Within DD-RSH-CAM, C substituting for Ca in fluorite calcium fluoride (remark: this charge state isn't settled) is found to have a distance from the C atom to its nearest neighbour, F (charge -2) of 1.30 Å, a displacement of the C atom from the lattice site (charge -2) of 1.84 Å, a distance from the C atom to its nearest neighbour, F (charge -3) of 1.81 Å and a displacement of the C atom from the lattice site (charge -3) of 2.15 Å.